DFT results

Within PET-OMat-S (machine-learned potential), a nickel dopant on an iridium site (NiIr) in Ba2Ir2BSn2 (C2/m, no. 12) (on 1 of 8 sublattice sites) is found to have a substitution energy E_sub of 0.7 eV.
Within GGA-PBEsol, a sulfur dopant on a selenium site (SSe) (site 5 of 7) in Y4ScSe7 (Cm, no. 8) (on 1 of 21 sublattice sites) is found to have a substitution energy E_sub of -0.4 eV.
Within GGA-PBEsol, Cu substituting for Pd (site 5 of 7) in Pd13Ag3 (Amm2) (1 in 26) is found to have a substitution energy E_sub of -0.1 eV.
Within r²SCAN+rVV10, a manganese dopant on a vanadium site (Mn_V) (site 2 of 2) in Ta3NbV2C6 (P3m1, no. 156) (on 1 of 8 sublattice sites) (remark: doubtful) is found to have a substitution energy E_sub of 1.6 eV.
A platinum dopant on a rhodium site (PtRh) (site 1 of 3) in La2Rh5B4 (Fmmm, no. 69) (on 1 of 15 sublattice sites) was studied in r2SCAN meta-GGA, where its substitution energy E_sub equals 0.2 eV.
Within GGA-PBEsol, Pd substituting for Pt in TaPt (P4/nmm) (1 in 16) is found to have a substitution energy E_sub of 0.4 eV.
Within GGA-PBEsol, Li substituting for Zn (site 1 of 2) in MgCdZn4O6 (P3) (1 in 12) is found to have a substitution energy E_sub of 0.7 eV.
A phosphorus dopant on a carbon site (PC) (site 3 of 8) in Ti3Si5C8 (Pm, no. 6) (on 1 of 16 sublattice sites) was studied in GGA-PBEsol (remark: doubtful), where its substitution energy E_sub equals 1.0 eV.
Within r²SCAN+rVV10, an oxygen dopant on a carbon site (O_C) in V4Au2CN (P-3m1, no. 164) (on 1 of 4 sublattice sites) is found to have a substitution energy E_sub of -2.0 eV.
Within PET-OMAD-S (machine-learned potential), a cadmium dopant on a calcium site (CdCa) in SrCaRh2Ge2 (P4mm, no. 99) (on 1 of 4 sublattice sites) is found to have a substitution energy E_sub of 1.1 eV.
Al substituting for Mg in SrMg2Rh2 (I4/mmm) (1 in 10) was studied in PET-MAD-S 1.6 (machine-learned potential), where its substitution energy E_sub equals -1.2 eV.
Within r²SCAN+SOC, an yttrium dopant on a zirconium site (YZr) in ZrTiIr (C2/m, no. 12) (on 1 of 12 sublattice sites) (remark: doubtful: it includes the strain energy of another functional's geometry) is found to have a substitution energy E_sub of 0.5 eV.